Computed values

Formula	System	Method	Remark	Anharmonic wavenumber estimated from a Morse potential [1/cm]
β-Si3N4(0001) with 6.0 NH2 and 6.0 NH per nm²	band of the symmetric N-H stretch of hydrogen-bonded NH2 bonded to Si (the lower in wavenumber of 2 such; 2 modes per cell) at the reacting site after the step N-MoF5* + NH3 → N-MoF4(NH2)* + HF (earlier: MoF6 binds at N-H and loses F as HF; one surface proton had also moved), 1.5 nm² cell	r²SCAN+rVV10	such values missed their lab check in r2SCAN+rVV10; the product may have lower forms; rough for a hydrogen-bonded group	3312
low-cristobalite SiO2(101) (single-silanol coverage: 4.9 nm⁻²)	band of the O-H stretch of hydrogen-bonded OH bonded to Si (one mode per cell) at the reacting site after the step O-HfCl3* + N2H4 → O-HfCl2(NHNH2)* + HCl (earlier: HfCl4 binds at O-H and loses Cl as HCl), 1.6 nm² cell	r²SCAN+rVV10	such values missed their lab check in r2SCAN+rVV10; the product may have lower forms; rough for a hydrogen-bonded group	2991